First-principles data

A Zn atom (neighbours O at 1.84, 1.84 and 1.89 Å; nearest metal Zn at 2.90 Å; 2.14 Å from the defect) at an O vacancy (charge +2; the missing O was bonded to 2 In and 2 Zn; nearest metals Zn at 2.1 Å, Zn at 2.5 Å, In at 2.5 Å, Zn at 2.9 Å and In at 2.9 Å) in amorphous ternary oxide containing indium and zinc in a mole ratio of 1 to 3 was studied in r²SCAN (remark: not checked against measurements; a learned potential made the glass; includes a lasting rearrangement of the glass; without the cell's charged background, about 0.2 eV higher per unit of positive charge; with the core hole its sign may differ), where its initial-state Zn 1s core-level binding energy shift relative to the Zn average in the defect-free film equals 0.84 eV and its Zn 1s binding energy shift without final-state effects, relative to the same atom in the absence of the defect equals 1.04 eV.
A Zn atom (bonded to 4 O; 2.90 Å from the defect) at interstitial H (charge -1; as a hydroxyl; nearest metals Zn at 2.4 Å, Zn at 2.4 Å, Ga at 2.5 Å, Zn at 2.9 Å and Zn at 3.1 Å) in amorphous Ga-Zn oxide (Ga:Zn = 1:2) was studied in r²SCAN (remark: not checked against measurements; a learned potential made the glass; metals trap two of the electrons, and in HSE06 such forms are almost never as stable as charge +1; includes a lasting rearrangement of the glass; without the cell's charged background, about 0.2 eV higher per unit of positive charge; with the core hole its sign may differ), where its initial-state Zn 1s core-level binding energy shift relative to the Zn average in the defect-free film equals -0.10 eV and its Zn 1s binding energy shift without final-state effects, relative to the same atom in the absence of the defect equals 0.32 eV.
A Zn atom (neighbours O at 1.93, 2.00 and 2.07 Å; H at 1.62 Å; nearest metal Zn at 2.57 Å; 1.62 Å from the defect) at an O vacancy holding one H (charge +1; as H on metal; the missing O was bonded to 4 Zn; nearest metals Zn at 1.9 Å, Zn at 2.0 Å, Zn at 2.1 Å, Zn at 3.1 Å and Zn at 3.1 Å) in amorphous ternary oxide containing indium and zinc in a mole ratio of 1 to 5 was studied in r²SCAN (remark: not checked against measurements; a learned potential made the glass; without the cell's charged background, about 0.2 eV higher per unit of positive charge; with the core hole its sign may differ), where its initial-state Zn 1s core-level binding energy shift relative to the Zn average in the defect-free film equals 0.80 eV and its Zn 1s binding energy shift without final-state effects, relative to the same atom in the absence of the defect equals 0.68 eV.